Ru₃Si₂W (#123) was studied in PBEsol+DMFT, where its largest long-lived d-shell local moment in the paramagnetic state equals 0.061 Bohr magnetons, its maximum equal-time d-shell moment equals 1.449 Bohr magnetons and its quasiparticle mass enhancement factor m*/mb equals 1.064.